Computed values

Formula; Space group; Theory; Result
Ti2FeCoIr2In2; P-4m2; r²SCAN; Fe-site Vzz -1.93 ×10²¹ V/m²
iridium palladium phosphide IrPdP; P4/nmm; r²SCAN; "Ir-site Vzz 6.03 ×10²¹ V/m²; (Vxx − Vyy)/Vzz at the Ir site 0.00; Ir NQCC (absolute value) 119 MHz; max. NQR freq. (Ir) 59.5 MHz"
intermetallic CaYPt2Ga2; P-3m1; r²SCAN; "Pt-site Vzz 31.0 ×10²¹ V/m²; (Vxx − Vyy)/Vzz at the Pt site 0.00"
PtAu2Zn; P4mm; r²SCAN; "Pt-site Vzz 10.9 ×10²¹ V/m²; (Vxx − Vyy)/Vzz at the Pt site 0.00"
rubidium indium sulfide Rb6InS4; P6_3mc; r²SCAN+rVV10; "In-site Vzz 1.56 ×10²¹ V/m²; (Vxx − Vyy)/Vzz at the In site 0.02; In NQCC (absolute value) 29.1 MHz; max. NQR freq. (In) 4.85 MHz"
intermetallic MnRh6Ir; P4/mmm; r²SCAN; "Ir-site Vzz 5.34 ×10²¹ V/m²; (Vxx − Vyy)/Vzz at the Ir site 0.28"
intermetallic Zr4Au2In5; P2/m; r²SCAN; "Au-site Vzz 16.5 ×10²¹ V/m²; (Vxx − Vyy)/Vzz at the Au site 0.65; Au NQCC (absolute value) 219 MHz; max. NQR freq. (Au) 117 MHz"
potassium lead mercury oxide K2PbHgO4; P2/m; r²SCAN; "Pb-site Vzz 18.8 ×10²¹ V/m²; Hg-site Vzz 26.8 ×10²¹ V/m²; (Vxx − Vyy)/Vzz at the Hg site 0.06; Hg NQCC (absolute value) 251 MHz; max. NQR freq. (Hg) 125 MHz"
intermetallic Rh7Pt2; P-31m; r²SCAN; "Pt-site Vzz 1.18 ×10²¹ V/m²; (Vxx − Vyy)/Vzz at the Pt site 0.00"
strontium palladium gold arsenide Sr2Pd4AuAs3; P-4m2; r²SCAN; "Au-site Vzz 10.6 ×10²¹ V/m²; (Vxx − Vyy)/Vzz at the Au site 0.00"
Mg2IrCu; P4/mmm; r²SCAN; "Ir-site Vzz 6.99 ×10²¹ V/m²; (Vxx − Vyy)/Vzz at the Ir site 0.00"
Rh2Ir; P-3m1; r²SCAN; "Rh-site Vzz -0.39 ×10²¹ V/m²; Ir-site Vzz 4.23 ×10²¹ V/m²; (Vxx − Vyy)/Vzz at the Ir site 0.00; Ir NQCC (absolute value) 83.5 MHz; max. NQR freq. (Ir) 41.8 MHz"
Mg2Ir2Zn; P4/mbm; r²SCAN; "Ir-site Vzz -9.65 ×10²¹ V/m²; (Vxx − Vyy)/Vzz at the Ir site 0.37"
intermetallic Ba6PdIn; C2/m; r²SCAN+rVV10; "Pd-site Vzz -1.47 ×10²¹ V/m²; (Vxx − Vyy)/Vzz at the Pd site 0.73; Pd NQCC (absolute value) 23.5 MHz; max. NQR freq. (Pd) 6.50 MHz; In-site Vzz -6.92 ×10²¹ V/m²; (Vxx − Vyy)/Vzz at the In site 0.14"
ScRuPtAl; Pmmm; r²SCAN; "Pt-site Vzz 24.1 ×10²¹ V/m²; (Vxx − Vyy)/Vzz at the Pt site 0.23"
intermetallic La2ScGa2; C2/m; r²SCAN; "Sc-site Vzz -1.30 ×10²¹ V/m²; (Vxx − Vyy)/Vzz at the Sc site 0.57; Sc NQCC (absolute value) 6.89 MHz; max. NQR freq. (Sc) 1.43 MHz"